Calculated properties

[r²SCAN] CrMnSi4 in P6222, No. 180: largest atomic moment = 1.52 μB, magnetisation = 0.00 T, lead of parallel spins over the best other order = -30.1 meV per magnetic atom
[HSE] SnO2 in P42/mcm: calculated band gap = 2.5 eV [expt.: SnO2 (phase not stated): band gap 3.6 eV (bulk, approximate)]
[r²SCAN] LaCuO2 in Pnma, No. 62: lattice thermal conductivity along a at 300 K by the Boltzmann equation in r2SCAN = 3.16 W/(m K), lattice thermal conductivity along b at 300 K by the Boltzmann equation in r2SCAN = 5.55 W/(m K), lattice thermal conductivity along c at 300 K by the Boltzmann equation in r2SCAN = 4.42 W/(m K), free path beyond which half of the heat is carried at 300 K by the Boltzmann equation in r2SCAN = 31.7 nm, mean lattice thermal conductivity with one isotope of each element at 300 K by the Boltzmann equation in r2SCAN = 4.40 W/(m K), share of the heat-carrying phonons' scattering that is by four-phonon collisions at 300 K by the Boltzmann equation in r2SCAN = 14.6 %
[r²SCAN] ThNiSi in P63/mmc, No. 194: shear modulus = 43 GPa, Young's modulus = 115 GPa